DFT results

- P-4m2 Ga2AsP(100) [zincblende (110)] on Pm-3m BaSnO3(100): r2SCAN+rVV10 work of separation 1.15 J/m², shortest distance across 1.90 Å, interface dipole 0.98 eV
- C49 ZrSi2(010) on top of hexagonal MoTe2(0001): r2SCAN+rVV10 (remark: this method failed a lab check: work of separation) work of separation 1.24 J/m²
- rhombohedral ZnSnF6(11-20) on top of rhombohedral LiTaO3(11-20): r2SCAN+rVV10 work of separation 1.84 J/m², shortest distance across 1.83 Å, interface dipole 1.16 eV
- orthorhombic PtSi(011) on top of hexagonal BaAg5(10-10): r2SCAN+rVV10 work of separation 2.20 J/m², shortest distance across 2.39 Å, contact potential 2.19 eV
- CuZn(110) on N-terminated ε-Fe2N-structured Ta2N(11−21): r2SCAN+rVV10 work of separation 2.03 J/m², work of adhesion (at most twice the metal's surface energy) 2.03 J/m², contact angle 75 degrees, spacing 1.49 Å
- Ni(111) on litharge-structured PbO(001): r2SCAN+rVV10 (remark: this method failed a lab check: a work of adhesion's change between two substrates) work of separation 0.97 J/m², work of adhesion (at most twice the metal's surface energy) 0.97 J/m², contact angle 127 degrees
- cubic RuAl(100) on top of monoclinic CoGe(110): r2SCAN+rVV10 work of separation 4.90 J/m², shortest distance across 2.34 Å, contact potential -0.42 eV
- orthorhombic ZrGe2(021) on top of tetragonal LaOF(100): r2SCAN+rVV10 (remark: this method failed a lab check: work of separation) work of separation 0.60 J/m²
- cubic YH2(111) on top of monoclinic Ta2O5(100): r2SCAN+rVV10 (remark: this method failed a lab check: work of separation) work of separation 1.28 J/m²
- tetragonal Nb4N5(001) on top of cubic ScN(100): r2SCAN+rVV10 (remark: this method failed a lab check: work of separation) work of separation 3.40 J/m²
- orthorhombic Ba2ZnSb2(010) on top of orthorhombic SrGd2O4(001): r2SCAN+rVV10 work of separation 0.80 J/m², shortest distance across 2.57 Å, interface dipole 0.34 eV
- tetragonal CuInSe2(101) on top of tetragonal AgInS2(101): r2SCAN+rVV10 work of separation 1.24 J/m², shortest distance across 2.28 Å, interface dipole -0.22 eV
- Fm-3m CoSi2(111) on R-3m RbLuO2(10-14): r2SCAN+rVV10 (remark: this method failed a lab check: work of separation) work of separation 1.11 J/m²
- P-3m1 Ta2C(01-11) on Fm-3m CaSe(100): r2SCAN+rVV10 (remark: this method failed a lab check: work of separation) work of separation 1.09 J/m²
- R-3c Ga2O3(01-12) on P2/c InNbO4(010): r2SCAN+rVV10 work of separation 2.00 J/m², shortest distance across 1.98 Å, interface dipole 0.75 eV
- P2/c YTaO4(010) on I-42d CaGeN2(110): r2SCAN+rVV10 work of separation 1.42 J/m², shortest distance across 2.16 Å, interface dipole 0.71 eV